Computed values

Within r2SCAN meta-GGA, cubic ErTl (#221) is found to have a density of states at the Fermi level of 0.73 per eV per atom. Within r2SCAN meta-GGA, monoclinic Sc2Rh3Ga2 (#12) is found to have a density of states at the Fermi level of 0.38 per eV per atom. Within r2SCAN meta-GGA, tetragonal LiY4S5 (#87) is found to have a density of states at the Fermi level of 0.29 per eV per atom. orthorhombic magnesium silver antimonide (MgAgSb) (#62) was studied in r2SCAN meta-GGA, where its density of states at the Fermi level equals 0.069 per eV per atom. Within r2SCAN meta-GGA, MgInAl2 (P4mm) is found to have a density of states at the Fermi level of 0.39 per eV per atom. Within r2SCAN+rVV10, orthorhombic MnAuInTe3 (#63) is found to have a density of states at the Fermi level of 0.31 per eV per atom. Within r2SCAN meta-GGA, tetragonal NiAuGa4 (#123) is found to have a density of states at the Fermi level of 0.32 per eV per atom. rhombohedral RbPbCo2Cl8 (#148) was studied in r2SCAN+U+rVV10, where its density of states at the Fermi level equals 0.42 per eV per atom. Within r2SCAN meta-GGA, Ba4SrBi3O12 (Im-3m) is found to have a density of states at the Fermi level of 0.14 per eV per atom. Within r2SCAN meta-GGA, LaMg4Ga2 (Cmmm) is found to have a density of states at the Fermi level of 0.42 per eV per atom. monoclinic Ca5Ag2N2 (#12) was studied in r2SCAN+rVV10, where its density of states at the Fermi level equals 0.25 per eV per atom. Within r2SCAN meta-GGA, tetragonal MgGa6 (#123) is found to have a density of states at the Fermi level of 0.34 per eV per atom. Within r2SCAN meta-GGA, monoclinic LaThNi2 (#11) is found to have a density of states at the Fermi level of 0.75 per eV per atom. Within r2SCAN meta-GGA, tetragonal La2MnRh3Ge4 (#115) is found to have a density of states at the Fermi level of 0.49 per eV per atom. rhombohedral Ti8C4N (#166) was studied in r2SCAN meta-GGA, where its density of states at the Fermi level equals 0.39 per eV per atom. Within r2SCAN meta-GGA, orthorhombic SrIn (#63) is found to have a density of states at the Fermi level of 0.47 per eV per atom. cubic Sr2AlIrO6 (#225) was studied in r2SCAN meta-GGA, where its density of states at the Fermi level equals 0.28 per eV per atom. Within r2SCAN+U+rVV10, monoclinic Cu2FeBr6 (#15) is found to have a density of states at the Fermi level of 0.27 per eV per atom. Within r2SCAN+rVV10, orthorhombic YBi3 (#25) is found to have a density of states at the Fermi level of 0.079 per eV per atom. rhombohedral Ba2Pd (#160) was studied in r2SCAN+rVV10, where its density of states at the Fermi level equals 0.43 per eV per atom. tetragonal BaPd4Ge4 (#87) was studied in r2SCAN meta-GGA, where its density of states at the Fermi level equals 0.31 per eV per atom. monoclinic CaFeIrC2 (#8) was studied in r2SCAN meta-GGA, where its density of states at the Fermi level equals 0.23 per eV per atom. Within r2SCAN+rVV10, monoclinic Na3CrV2Te6 (#12) is found to have a density of states at the Fermi level of 0.31 per eV per atom. triclinic La5Co2Au2 (#2) was studied in r2SCAN meta-GGA, where its density of states at the Fermi level equals 0.76 per eV per atom.